r²SCAN+rVV10 run on densified form of amorphous SiO2, one triplet O2 molecule (remark: not checked against measurements; the glass is a bond-switching model; the search can miss sites where the gas takes an electron or reacts; in some cells a lower path may be missing) finished: energy barrier for permeation from the gas phase to the highest saddle point on the most favourable path through the glass, median across 5 simulation cells = 1.50 eV, activation energy for permeation with ZPE correction (peak of the most favourable route through the glass, measured from the free gas, median across 5 cells) = 1.56 eV, median percolation barrier for diffusion through 5 glass cells, each measured from its deepest site = 1.62 eV, ZPE-corrected Ea for diffusion (energy maximum on the lowest-barrier route through the amorphous solid, relative to the deepest site, median of 5 cells) = 1.65 eV
r²SCAN on r²SCAN+rVV10 geometries run on hydrogenated amorphous silicon nitride (SiN:H) with 20% H (modelled as Si44N62H26), one NO molecule, at one cell's bottleneck, centred 1.28 Å from the nearest atom of the undisturbed glass, closest contact O to H 2.04 Å (remark: not checked against measurements; the glass is a bond-switching model; the search can miss sites where the gas takes an electron or reacts; for the intact gas, which may also react with the glass; the gas reacts beyond the saddle) finished: permeation barrier (highest point on the lowest-barrier path through the glass, relative to the free gas) = 2.88 eV, energy barrier for diffusion along the easiest path through the glass (highest point minus lowest-energy site) = 3.10 eV
r²SCAN+rVV10 run on amorphous organosilicate dielectric (SiCOH) averaging 0.67 methyl groups per silicon atom (simulated as Si27C18O45H54), one NH3 molecule (remark: not checked against measurements; the glass is a bond-switching model; in some cells a lower path may be missing, or what the saddle joins is unconfirmed, or the barrier is only a lower bound for its path, or the top is approximate, as no saddle converged) finished: energy barrier for permeation from the gas phase to the highest saddle point on the most favourable path through the glass, median across 5 simulation cells = -0.06 eV, activation energy for permeation with ZPE correction (peak of the most favourable route through the glass, measured from the free gas, median across 5 cells) = 0.01 eV, median percolation barrier for diffusion through 5 glass cells, each measured from its deepest site = 0.35 eV, ZPE-corrected Ea for diffusion (energy maximum on the lowest-barrier route through the amorphous solid, relative to the deepest site, median of 5 cells) = 0.38 eV
r²SCAN+rVV10 run on fluorosilicate glass (SiOF) with 7% F (modelled as Si36F8O68), one H2O molecule (remark: not checked against measurements; the glass is a bond-switching model; in some cells one of the path's saddles is unconfirmed, so the barrier may be too low) finished: energy barrier for permeation from the gas phase to the highest saddle point on the most favourable path through the glass, median across 5 simulation cells = -0.09 eV, activation energy for permeation with ZPE correction (peak of the most favourable route through the glass, measured from the free gas, median across 5 cells) = 0.00 eV, median percolation barrier for diffusion through 5 glass cells, each measured from its deepest site = 0.42 eV, ZPE-corrected Ea for diffusion (energy maximum on the lowest-barrier route through the amorphous solid, relative to the deepest site, median of 5 cells) = 0.43 eV
r²SCAN+rVV10 run on a-Si4O5N2, one HF molecule, at one supercell's bottleneck, ringed by 8 Si, 3 N and 5 O atoms and centred 1.91 Å from the nearest atom of the empty host, with a closest H–O contact of 1.80 Å (remark: not checked against measurements; a learned potential made the glass; for the intact gas, which may also react with the glass) finished: permeation barrier (highest point on the lowest-barrier path through the glass, relative to the free gas) = 0.57 eV, energy barrier for diffusion along the easiest path through the glass (highest point minus lowest-energy site) = 1.11 eV, ΔZPE (permeation barrier) = 0.08 eV
r²SCAN on r²SCAN+rVV10 geometries run on a-TiO2, one Ne atom, at the migration bottleneck of one glass model, inside a ring with 7 Ti and 7 O members, centred 1.62 Å from the nearest atom before gas insertion, tightest contact 2.18 Å from guest Ne to host O (remark: not checked against measurements; a learned potential made the glass; bonds of the glass change; the barrier is only a lower bound for its path) finished: permeation barrier (highest point on the lowest-barrier path through the glass, relative to the free gas) = 2.14 eV, energy barrier for diffusion along the easiest path through the glass (highest point minus lowest-energy site) = 1.80 eV
r²SCAN+rVV10 run on a-HfSiO4, one N2 molecule, at one supercell's bottleneck, ringed by 2 Hf, 6 Si and 8 O atoms and centred 1.5 Å from the nearest atom of the empty host, with a closest N–O contact of 2.46 Å (remark: not checked against measurements; a learned potential made the glass; bonds of the glass change) finished: permeation barrier (highest point on the lowest-barrier path through the glass, relative to the free gas) = 1.10 eV, energy barrier for diffusion along the easiest path through the glass (highest point minus lowest-energy site) = 1.47 eV, ΔZPE (permeation barrier) = 0.05 eV
rev-vdW-DF2 on r²SCAN+rVV10 geometries run on amorphous SiBCN with 8% H (modelled as Si28B24N54C8H10), one H2 molecule, at one cell's bottleneck, in a ring of 5 Si, 2 B and 7 N atoms, centred 1.68 Å from the nearest atom of the undisturbed glass, closest contact H to H 1.81 Å (remark: not checked against measurements; the glass is a bond-switching model; for the intact gas, which may also react with the glass) finished: permeation barrier (highest point on the lowest-barrier path through the glass, relative to the free gas) = 0.43 eV, energy barrier for diffusion along the easiest path through the glass (highest point minus lowest-energy site) = 0.60 eV